Calculated properties

[r2SCAN meta-GGA] In3NPAs (space group Cm, #8): V/N = 22.6 Å3/atom
[PET-OMat-S+D3(BJ) (machine-learned potential)] lithium tetraselenophosphate (space group I-42m, #121): V/N = 21.9 Å3/atom
[DFT (PBEsol)] In2Na10Se3S5 (space group P1, #1): V/N = 24.1 Å3/atom
[MACE-MPA-0+D3(BJ) (machine-learned potential)] ZrTe5 (space group Cmcm): V/N = 32.8 Å3/atom